amorphous Ga2O3, Ga atom (neighbours O at 1.78, 1.89 and 1.92 Å; nearest metal Ga at 2.97 Å; 1.65 Å from the defect) with the most spin in its sphere at an O vacancy (charge +1; the missing O was bonded to 4 Ga; nearest metals Ga at 1.7 Å, Ga at 2.1 Å, Ga at 2.2 Å, Ga at 2.3 Å and Ga at 3.3 Å)
functional: HSE06 on r2SCAN geometries
remark: not checked against measurements; a learned potential made the glass; this method's Ga and In couplings were 30 to 70% too small in two measured radicals; the isotropic part lacks core polarization; this form is never the stable one in HSE06
isotropic hyperfine parameter for ⁶⁹Ga: 2768 MHz
gallium-69 principal hyperfine value of least magnitude: 2689 MHz
intermediate-magnitude principal value of the ⁶⁹Ga hyperfine tensor: 2690 MHz
largest-magnitude principal value of the ⁶⁹Ga hyperfine tensor: 2925 MHz

amorphous gallium zinc oxide with an atomic Ga:Zn ratio of 5:1, Ga atom (neighbours O at 1.82, 1.84, 1.86 and 1.89 Å; nearest metal Ga at 2.84 Å; 2.54 Å from the defect) at interstitial H (charge 0; as H on metal; nearest metals Ga at 2.0 Å, Ga at 2.1 Å, Ga at 2.3 Å, Ga at 2.5 Å and Ga at 3.0 Å)
functional: LAK on r2SCAN geometries
remark: a learned potential made the glass; the isotropic part lacks core polarization; this form is never the stable one in HSE06
isotropic hyperfine parameter for ⁶⁹Ga: -36.3 MHz
gallium-69 principal hyperfine value of least magnitude: -35.0 MHz
intermediate-magnitude principal value of the ⁶⁹Ga hyperfine tensor: -35.1 MHz
largest-magnitude principal value of the ⁶⁹Ga hyperfine tensor: -39.0 MHz

amorphous gallium zinc oxide with an atomic Ga:Zn ratio of 2:1, Ga atom (neighbours O at 1.81, 1.82 and 1.84 Å; nearest metal Ga at 2.75 Å; 2.63 Å from the defect) at an O vacancy (charge +1; the missing O was bonded to 3 Ga; nearest metals Ga at 1.5 Å, Ga at 2.2 Å, Ga at 2.6 Å, Zn at 3.3 Å and Ga at 3.3 Å)
functional: r2SCAN
remark: not checked against measurements; a learned potential made the glass; this method's Ga and In couplings were 30 to 70% too small in two measured radicals; the isotropic part lacks core polarization; this form is never the stable one in HSE06
isotropic hyperfine parameter for ⁶⁹Ga: 824 MHz
gallium-69 principal hyperfine value of least magnitude: 765 MHz
intermediate-magnitude principal value of the ⁶⁹Ga hyperfine tensor: 768 MHz
largest-magnitude principal value of the ⁶⁹Ga hyperfine tensor: 939 MHz

amorphous gallium zinc oxide with an atomic Ga:Zn ratio of 1:1, Ga atom (neighbours O at 1.78, 1.86, 1.90 and 1.91 Å; nearest metal Ga at 2.76 Å; 4.15 Å from the defect) at an O vacancy (charge +1; the missing O was bonded to 1 Ga and 3 Zn; nearest metals Zn at 1.9 Å, Zn at 1.9 Å, Ga at 2.0 Å, Zn at 2.1 Å and Zn at 3.7 Å)
functional: LAK on r2SCAN geometries
remark: not checked against measurements; a learned potential made the glass; the isotropic part lacks core polarization; this form is never the stable one in HSE06
isotropic hyperfine parameter for ⁶⁹Ga: 137 MHz
gallium-69 principal hyperfine value of least magnitude: 131 MHz
intermediate-magnitude principal value of the ⁶⁹Ga hyperfine tensor: 132 MHz
largest-magnitude principal value of the ⁶⁹Ga hyperfine tensor: 147 MHz

amorphous In-Ga-Zn-O (In:Ga:Zn = 1:3:2), Ga atom (neighbours O at 1.83, 1.85 and 1.91 Å; H at 1.62 Å; nearest metal Ga at 2.86 Å; 1.62 Å from the defect) at an O vacancy holding one H (charge 0; as H on metal; the missing O was bonded to 1 In and 3 Ga; nearest metals Ga at 1.7 Å, In at 2.2 Å, Ga at 2.3 Å, Ga at 2.4 Å and Ga at 3.0 Å)
functional: HSE06 on r2SCAN geometries
remark: not checked against measurements; a learned potential made the glass; this method's Ga and In couplings were 30 to 70% too small in two measured radicals; the isotropic part lacks core polarization; this form is never the stable one in HSE06
isotropic hyperfine parameter for ⁶⁹Ga: 196 MHz
gallium-69 principal hyperfine value of least magnitude: 178 MHz
intermediate-magnitude principal value of the ⁶⁹Ga hyperfine tensor: 180 MHz
largest-magnitude principal value of the ⁶⁹Ga hyperfine tensor: 229 MHz

amorphous InGaZnO4 cooled from the melt at 270 K/ps, Ga atom (neighbours O at 1.82, 1.86, 1.86 and 1.86 Å; nearest metal Zn at 2.97 Å; 4.38 Å from the defect) at an O vacancy (charge +1; the missing O was bonded to 2 In and 1 Zn; nearest metals Zn at 1.9 Å, In at 2.2 Å, In at 2.5 Å, Zn at 2.8 Å and Zn at 3.1 Å)
functional: r2SCAN
remark: not checked against measurements; a learned potential made the glass; this method's Ga and In couplings were 30 to 70% too small in two measured radicals; the isotropic part lacks core polarization; this form is never the stable one in HSE06
isotropic hyperfine parameter for ⁶⁹Ga: 41.7 MHz
gallium-69 principal hyperfine value of least magnitude: 39.1 MHz
intermediate-magnitude principal value of the ⁶⁹Ga hyperfine tensor: 39.8 MHz
largest-magnitude principal value of the ⁶⁹Ga hyperfine tensor: 46.1 MHz

amorphous In-Ga oxide (In:Ga = 1:5), Ga atom (neighbours O at 1.81, 1.86, 1.87 and 1.89 Å; nearest metal In at 2.92 Å; 3.98 Å from the defect) at an O vacancy (charge +1; the missing O was bonded to 1 In and 2 Ga; nearest metals Ga at 1.9 Å, In at 2.2 Å, Ga at 2.4 Å, Ga at 3.4 Å and Ga at 3.7 Å)
functional: HSE06 on r2SCAN geometries
remark: not checked against measurements; a learned potential made the glass; this method's Ga and In couplings were 30 to 70% too small in two measured radicals; the isotropic part lacks core polarization; this form is never the stable one in HSE06
isotropic hyperfine parameter for ⁶⁹Ga: 62.4 MHz
gallium-69 principal hyperfine value of least magnitude: 59.8 MHz
intermediate-magnitude principal value of the ⁶⁹Ga hyperfine tensor: 60.7 MHz
largest-magnitude principal value of the ⁶⁹Ga hyperfine tensor: 66.9 MHz

amorphous In-Ga-Zn oxide (In:Ga:Zn = 1:3:6), Ga atom (neighbours O at 1.92, 1.92, 1.94, 1.95 and 1.97 Å; nearest metal Ga at 2.84 Å; 4.21 Å from the defect) at an O vacancy (charge +1; the missing O was bonded to 1 Ga and 3 Zn; nearest metals Ga at 1.6 Å, Zn at 2.0 Å, Zn at 2.0 Å, Zn at 2.6 Å and Zn at 3.5 Å)
functional: LAK on r2SCAN geometries
remark: not checked against measurements; a learned potential made the glass; the isotropic part lacks core polarization; this form is never the stable one in HSE06
isotropic hyperfine parameter for ⁶⁹Ga: 43.7 MHz
gallium-69 principal hyperfine value of least magnitude: 40.8 MHz
intermediate-magnitude principal value of the ⁶⁹Ga hyperfine tensor: 41.5 MHz
largest-magnitude principal value of the ⁶⁹Ga hyperfine tensor: 48.9 MHz

amorphous In-Ga-Zn oxide (In:Ga:Zn = 1:4:1), Ga atom (neighbours O at 1.81, 1.88, 1.93 and 1.95 Å; H at 2.13 Å; nearest metal Ga at 2.86 Å; 2.13 Å from the defect) at interstitial H (charge 0; as H on metal; nearest metals Zn at 1.7 Å, Ga at 2.1 Å, Ga at 2.6 Å, Ga at 2.7 Å and Ga at 3.1 Å)
functional: LAK on r2SCAN geometries
remark: a learned potential made the glass; the isotropic part lacks core polarization; this form is never the stable one in HSE06
isotropic hyperfine parameter for ⁶⁹Ga: -87.0 MHz
gallium-69 principal hyperfine value of least magnitude: -81.0 MHz
intermediate-magnitude principal value of the ⁶⁹Ga hyperfine tensor: -89.0 MHz
largest-magnitude principal value of the ⁶⁹Ga hyperfine tensor: -90.0 MHz

amorphous In-Ga-Zn-O (In:Ga:Zn = 2:3:1), Ga atom (neighbours O at 1.83, 1.83 and 1.94 Å; nearest metal Ga at 2.75 Å; 1.85 Å from the defect) with the most spin in its sphere at an O vacancy (charge +1; the missing O was bonded to 2 Ga and 1 Zn; nearest metals Ga at 1.8 Å, Ga at 1.8 Å, Zn at 2.7 Å, Ga at 3.5 Å and Zn at 3.5 Å)
functional: HSE06 on r2SCAN geometries
remark: not checked against measurements; a learned potential made the glass; this method's Ga and In couplings were 30 to 70% too small in two measured radicals; the isotropic part lacks core polarization; this form is never the stable one in HSE06
isotropic hyperfine parameter for ⁶⁹Ga: 818 MHz
gallium-69 principal hyperfine value of least magnitude: 751 MHz
intermediate-magnitude principal value of the ⁶⁹Ga hyperfine tensor: 758 MHz
largest-magnitude principal value of the ⁶⁹Ga hyperfine tensor: 945 MHz

amorphous indium gallium oxide with an atomic In:Ga ratio of 1:2, Ga atom (neighbours O at 1.80, 1.86 and 1.89 Å; nearest metal Ga at 2.92 Å; 1.84 Å from the defect) with the most spin in its sphere at an O vacancy (charge +1; the missing O was bonded to 1 In and 3 Ga; nearest metals Ga at 1.8 Å, Ga at 1.8 Å, Ga at 2.3 Å, In at 2.8 Å and Ga at 3.1 Å)
functional: HSE06 on r2SCAN geometries
remark: not checked against measurements; a learned potential made the glass; this method's Ga and In couplings were 30 to 70% too small in two measured radicals; the isotropic part lacks core polarization; this form is never the stable one in HSE06
isotropic hyperfine parameter for ⁶⁹Ga: 2160 MHz
gallium-69 principal hyperfine value of least magnitude: 2084 MHz
intermediate-magnitude principal value of the ⁶⁹Ga hyperfine tensor: 2086 MHz
largest-magnitude principal value of the ⁶⁹Ga hyperfine tensor: 2308 MHz